Calculated properties

- WMoGeSi3 in Amm2, (010) surface, 6.8 Å film: PW91 N(E) within ~0.2 eV of E<sub>F</sub> 0.663 states/eV per atom